## TaCsN₂ [I-42d, No. 122]
DFT (r2SCAN) results
ε_elec from r2SCAN: 5.69

## BeHgSe₂ [P-4m2, No. 115]
DFT (r2SCAN) results
ε_elec from r2SCAN: 8.07

## cubic perovskite SZO
DFT (r2SCAN) results
ε_elec from r2SCAN: 4.20

## RbK2ScV2O8 [P-3m1]
DFT (r2SCAN) results
ε_elec from r2SCAN: 3.40

## petedunnite (CaZnSi2O6) [C2/c]
DFT (r2SCAN) results
ε_elec from r2SCAN: 3.06

## Bi₈La₁₀O₂₇ [P1, No. 1]
DFT (r2SCAN) results
ε_elec from r2SCAN: 4.53

## barium tungstate-II
DFT (r2SCAN) results
ε_elec from r2SCAN: 3.98

## Rb2AgNbS4 [Fddd]
DFT (r2SCAN) results
ε_elec from r2SCAN: 3.86

## Mg₃La₄O₉ [Cc, No. 9]
DFT (r2SCAN) results
ε_elec from r2SCAN: 4.12

## BiSb₃Se₆ [P2₁/m, No. 11]
DFT (r2SCAN) results
ε_elec from r2SCAN: 15.01

## Zr₂RbSb₃O₁₂ [R-3c, No. 167]
DFT (r2SCAN) results
ε_elec from r2SCAN: 3.15

## Bi₂CaO₆ [P-31m, No. 162]
DFT (r2SCAN) results
ε_elec from r2SCAN: 4.13

## Mg2HgCd2Se5 [I-4m2]
DFT (r2SCAN) results
ε_elec from r2SCAN: 6.13

## LiWO₆As [Pna2₁, No. 33]
DFT (r2SCAN) results
ε_elec from r2SCAN: 3.70

## Ga7AlP8 [F-43m]
DFT (r2SCAN) results
ε_elec from r2SCAN: 9.11

## ordered Mg₀.₂Cd₀.₈S [I-4, No. 82]
DFT (r2SCAN) results
ε_elec from r2SCAN: 5.04

## Hg₂AgBS₄ [Pmn2₁, No. 31]
DFT (r2SCAN) results
ε_elec from r2SCAN: 7.97

## Na3AgSe2 [Ibam]
DFT (r2SCAN) results
ε_elec from r2SCAN: 4.59

## alpha-AgSbS2 [C2/c]
DFT (r2SCAN) results
ε_elec from r2SCAN: 8.27

## Mg4Te3S [Pmm2]
DFT (r2SCAN) results
ε_elec from r2SCAN: 4.78

## LaKSiO₄ [Pnma, No. 62]
DFT (r2SCAN) results
ε_elec from r2SCAN: 2.96

## Ca₂Cs₃Cl₇ [I4/mmm, No. 139]
DFT (r2SCAN) results
ε_elec from r2SCAN: 2.57

## β-digallium triselenide
DFT (r2SCAN) results
ε_elec from r2SCAN: 6.95
measured: Ga2Se3 (phase not stated): electronic permittivity = 8.9

## GaZnAgSe₃ [Cm, No. 8]
DFT (r2SCAN) results
ε_elec from r2SCAN: 7.48